Calculated properties

| Formula | Symmetry | Case | Functional | Remark | Result |
|---|---|---|---|---|---|
| 1T-vanadium(IV) sulfide | #164 | - | DFT-LDA | - | volume 16 Å3/atom |
| WMoSi3C5 | R3m | - | r2SCAN meta-GGA | - | frequency of the lowest Γ-point optical mode (negative values denote imaginary frequencies) 64.04 cm^-1 |
| Ru2FeLaSr2O9 | #164 | - | r2SCAN meta-GGA | - | net spin moment 0.6 μB/atom |
| ScCsSSe | #160 | - | DFT (PBEsol) | without LO-TO splitting | highest optical phonon frequency at Γ 299 cm^-1 |
| CuLaO3 | #167 | +2.4% uniaxial strain along [0001] | PET-OMat-S (machine-learned potential) | - | energy relative to the unstrained structure 3.655 meV atom⁻¹; uniaxial stress (tension positive) 4.079 GPa |
| Ag3TaSSe3 | R3m | - | r2SCAN meta-GGA | - | volume 30 Å3/atom |
| SnGeS4 | #112 | on the lattice of SnGeSe4 | DFT (PBEsol) | - | theoretical minimum direct band gap 1.152 eV |
| W2VTa | #10 | - | DFT (PBEsol) | without LO-TO splitting | highest optical phonon frequency at Γ 276 cm^-1 |
| CoCsO2 | #129 | - | r2SCAN meta-GGA | not the ground state; doubtful | conduction-band effective mass 4.22 m_0 |
| In6SbAs5 | #8 | - | r2SCAN+rVV10 | doubtful: it includes the strain energy of another functional's geometry | enthalpy of formation -0.2 eV atom⁻¹ |
| BiMgKCl6 | #149 | - | HSE06+BSE | - | lowest direct exciton binding energy 1.240 eV; lowest dipole-allowed exciton energy 3.810 eV; n(589 nm) with excitonic effects 1.996 |
| PdPtSe4 | #12 | +1.5% biaxial strain in the (100) plane, other dimensions held | r2SCAN+D3(BJ) | - | avg. NN distance r_NN 2.527 Å; min. Pt–1NN distance 2.523 Å; distance from Pt to its farthest first-shell neighbor 2.528 Å |
| Cd3La2Ca | #123 | on the lattice of CaLa2Zn3 | DFT (PBEsol) | - | electronic DOS in a window of about ±0.2 eV centered on the Fermi energy 0.884 states/eV per atom |
| PtLaSiN | #129 | - | HSE06 hybrid DFT | - | electronic DOS in a window of about ±0.2 eV centered on the Fermi energy 0.284 states/eV per atom; shear modulus (VRH average) 78.11 GPa; Young's modulus (Voigt–Reuss–Hill average) 201.2 GPa; C11 216.8 GPa; C12 112.1 GPa; C13 113.5 GPa |
| K2S | Pnma | - | r2SCAN meta-GGA | - | frequency of the lowest Γ-point optical mode (negative values denote imaginary frequencies) 43.78 cm^-1; mean high-frequency relative permittivity 3.186; mean long-wavelength refractive index 1.785 |
| V4TaZr | #216 | - | PET-OMat-S (machine-learned potential) | - | frequency of the lowest Γ-point optical mode (negative values denote imaginary frequencies) 136.8 cm^-1 |